Simulation summary

Ge1 Nb3 Ru3 Si2 in P-62m was studied in PET-MAD-S 1.6 (machine-learned potential), where its V/N equals 15.0 Å^3/atom.

Within r2SCAN meta-GGA, CuAgTlAlS4 in I-4 is found to have a V/N of 21.7 Å^3/atom.

Mo1 Si4 Ti3 in Pmmm was studied in r2SCAN meta-GGA, where its V/N equals 14.4 Å^3/atom.

Within SevenNet-0 (machine-learned potential), Pb2Sn2S3Se in R-3m is found to have a V/N of 26.8 Å^3/atom.

Within r2SCAN meta-GGA, Ag1 In2 Ni2 in P-3m1 is found to have a V/N of 17.0 Å^3/atom.

Within r2SCAN meta-GGA, Nb2 Ta6 Ti1 in P-3m1 is found to have a V/N of 17.9 Å^3/atom.

Within HSE06+D3(BJ), S4 Sn3 Te2 in C2/m is found to have a V/N of 25.4 Å^3/atom.

Within r2SCAN meta-GGA, Al2 As1 Ga4 Sb5 in Cm is found to have a V/N of 28.1 Å^3/atom.

S1 Se1 W1 in Pnnm was studied in r2SCAN+D3(BJ), where its V/N equals 19.3 Å^3/atom.

As1 Bi2 In4 P1 in Amm2 was studied in DFT (PBEsol), where its V/N equals 32.0 Å^3/atom.

Within DFT (PBEsol), Ag1 Hf1 Zr1 in I4mm is found to have a V/N of 20.3 Å^3/atom.

C3 Sc4 in I-43d was studied in PET-OMat-S (machine-learned potential), where its V/N equals 13.5 Å^3/atom.